HSE06 predicts that the (101) surface of BaMg2Bi2 (I4/mmm) (17.6 Å film) has a mean nearest-neighbour (NN) spacing of 3.067 Å, a slab thickness d between the centres of the outermost atoms of 16.73 Å and a minimum distance between any two atoms of 2.820 Å.
r2SCAN gives V3Cr (0 1 0) (Immm) (film thickness 4.1 Å) a mean nearest-neighbour (NN) spacing of 2.373 Å, a slab thickness d between the centres of the outermost atoms of 2.086 Å and a minimum distance between any two atoms of 2.289 Å.
r2SCAN gives ScCuSnSe2Te (1 1 0) (Cmcm) (film thickness 11.3 Å) a mean nearest-neighbour (NN) spacing of 2.538 Å, a slab thickness d between the centres of the outermost atoms of 10.85 Å and a minimum distance between any two atoms of 2.326 Å.
HSE06 gives Y2BiSbO8 (0 1 0) (Cmmm) (film thickness 3.6 Å) a mean nearest-neighbour (NN) spacing of 2.072 Å, a slab thickness d between the centres of the outermost atoms of 2.572 Å and a minimum distance between any two atoms of 2.035 Å.
rVV10 gives a sheet of PuI3 (Cmcm) (1 layer) a mean nearest-neighbour (NN) spacing of 3.200 Å, a thickness excluding van der Waals radii of 4.992 Å, a unit-cell edge length a of 4.243 Å and a cell length b of 10.04 Å.
r2SCAN gives Mg2ScZn (1 0 0) (I4/mmm) (film thickness 4.5 Å) a mean nearest-neighbour (NN) spacing of 2.859 Å, a slab thickness d between the centres of the outermost atoms of 2.964 Å and a minimum distance between any two atoms of 2.740 Å.
PBEsol gives a (100) thin film of Mg2LaSnGe (roughly 9 Å in thickness, outermost Mg sites occupied by Al) a mean nearest-neighbour (NN) spacing of 2.785 Å, a thickness excluding van der Waals radii of 7.324 Å and a distance from a substituted site to the nearest host atom in the film of 2.540 Å.
r2SCAN predicts that IrCo (11-20) (P-6m2) (film thickness 5.3 Å) has a mean nearest-neighbour (NN) spacing of 2.490 Å, a slab thickness d between the centres of the outermost atoms of 3.681 Å and a minimum distance between any two atoms of 2.477 Å.
PBEsol predicts that Fe3As (1 1 1) (Pm-3m) (film thickness 6.2 Å) has a mean nearest-neighbour (NN) spacing of 2.504 Å, a slab thickness d between the centres of the outermost atoms of 4.555 Å and a minimum distance between any two atoms of 2.489 Å.
r2SCAN predicts that Y2NiZn (1 1 0) (Fm-3m) (film thickness 12.1 Å) has a mean nearest-neighbour (NN) spacing of 2.839 Å, a slab thickness d between the centres of the outermost atoms of 9.920 Å and a minimum distance between any two atoms of 2.659 Å.
r2SCAN predicts that Ti3VC2P2 (11-20) (P3m1) (film thickness 6.2 Å) has a mean nearest-neighbour (NN) spacing of 2.113 Å, a slab thickness d between the centres of the outermost atoms of 5.288 Å and a minimum distance between any two atoms of 1.943 Å.
r2SCAN gives Sr4AuGa (1 1 0) (P4/mmm) (film thickness 10.9 Å) a mean nearest-neighbour (NN) spacing of 3.213 Å, a slab thickness d between the centres of the outermost atoms of 8.393 Å and a minimum distance between any two atoms of 3.142 Å.
PBEsol gives ErAgTe2 (0 0 1) (P-42_1m) (film thickness 9.4 Å) a mean nearest-neighbour (NN) spacing of 2.880 Å, a slab thickness d between the centres of the outermost atoms of 7.556 Å and a minimum distance between any two atoms of 2.841 Å.
r2SCAN gives Ni5Zn2As (1 0 0) (I4/mmm) (film thickness 5.4 Å) a mean nearest-neighbour (NN) spacing of 2.411 Å, a slab thickness d between the centres of the outermost atoms of 3.905 Å and a minimum distance between any two atoms of 2.353 Å.
r2SCAN predicts that CrB-type YGe (1 1 0) (Cmcm) (film thickness 15.8 Å) has a mean nearest-neighbour (NN) spacing of 2.805 Å, a slab thickness d between the centres of the outermost atoms of 14.36 Å and a minimum distance between any two atoms of 2.676 Å.
r2SCAN gives the (110) surface of Nb3W4Mo (P4mm) (4.5 Å film) a mean nearest-neighbour (NN) spacing of 2.614 Å, a slab thickness d between the centres of the outermost atoms of 2.338 Å and a minimum distance between any two atoms of 2.549 Å.
r2SCAN+D3(BJ) predicts that a nanosheet of HfTaSe2Te2 (Cm) (number of layers: 3) has a mean nearest-neighbour (NN) spacing of 2.681 Å, a thickness excluding van der Waals radii of 16.50 Å and an avg. interlayer spacing of 6.547 Å.
r2SCAN gives Ti2Mo3Si4 (0 1 0) (P2_1/c) (film thickness 13.2 Å) a mean nearest-neighbour (NN) spacing of 2.473 Å, a slab thickness d between the centres of the outermost atoms of 11.86 Å and a minimum distance between any two atoms of 2.353 Å.
PBEsol predicts that KGdTe2 (10-10) (R-3m) (film thickness 7.7 Å) has a mean nearest-neighbour (NN) spacing of 3.053 Å, a slab thickness d between the centres of the outermost atoms of 8.873 Å and a minimum distance between any two atoms of 2.797 Å.
PBEsol gives CaRhSi (1 0 0) (P4/nmm) (film thickness 6.1 Å) a mean nearest-neighbour (NN) spacing of 2.543 Å, a slab thickness d between the centres of the outermost atoms of 4.597 Å and a minimum distance between any two atoms of 2.330 Å.
r2SCAN predicts that full-Heusler ZrNi2In (1 1 0) (film thickness 4.4 Å) has a mean nearest-neighbour (NN) spacing of 2.532 Å, a slab thickness d between the centres of the outermost atoms of 2.545 Å and a minimum distance between any two atoms of 2.485 Å.
PBEsol predicts that a (100) thin film of Au4Cu5Zn (~13 Å thick, indexed on the ordered crystal's axes, outermost Au replaced by Hg) has a mean nearest-neighbour (NN) spacing of 2.582 Å, a thickness excluding van der Waals radii of 12.48 Å and a distance from a substituted site to the nearest host atom in the film of 2.614 Å.
PBEsol gives a (110) thin film of VMnAl2 (roughly 12 Å in thickness, outermost Al sites occupied by In) (remark: doubtful) a mean nearest-neighbour (NN) spacing of 2.490 Å, a thickness excluding van der Waals radii of 12.25 Å and a distance from a substituted site to the nearest host atom in the film of 2.729 Å.
HSE06 gives ordered Ba0.5Sr0.5Te (11-20) (R-3m) (film thickness 9.6 Å) a mean nearest-neighbour (NN) spacing of 3.276 Å, a slab thickness d between the centres of the outermost atoms of 7.359 Å and a minimum distance between any two atoms of 3.199 Å.